Simulation summary

Compound & Symmetry & Case & Theory & Remark & Result \\
\hline
orthorhombic AlZn$_4$Au$_3$Sr$_2$ & C222 & mercury substituting for gold (5-fold site), substitution level 1/9 & DFT-r2SCAN & - & substitution energy 0.73 eV \\
trigonal NiAl$_8$MoTi$_2$ & P3m1 & - & DFT-r2SCAN & - & density of states within about 0.4 eV of the Fermi level 0.557 states/eV per atom \\
Ni$_2$CoMo & - & slab cut parallel to the (001) plane, ~8 Å thick ({0001} of the parent hexagonal lattice), outermost Co replaced by Pt & DFT (LDA) & - & work function 5.29 eV \\
hexagonal AlAgY & P$\bar{6}$2m & (10$\bar{1}$0) face, thickness t = 12.4 Å & DFT-HSE06 & doubtful: it includes the strain energy of another functional's geometry & surface energy 1.32 J/m2 \\
Cd2SnGeAs4 & C2 & - & PET-MAD-S 1.6 (machine-learned potential) & - & volume 26.8 Å³/atom \\
cubic Ni$_3$Ti$_5$ & Im$\bar{3}$m & - & WC & doubtful: the average over energy may be far from the value at the Fermi level itself, and can even change the other way & density of states within about 0.4 eV of the Fermi level 1.502 states/eV per atom \\
tetragonal BeCN$_2$ & I$\bar{4}$m2 & (100) face, thickness t = 11.8 Å & WC & - & calculated band gap 3.88 eV \\
tetragonal AlNiCo & I4$_1$md & germanium substituting for aluminum (next to 2 Al, 6 Co and 4 Ni), doped with 25% germanium & DFT-r2SCAN & - & lattice constant a 3.531 Å; mean distance from the doped site to its 12 nearest neighbours 2.555 Å; change in volume per atom 0.382 % \\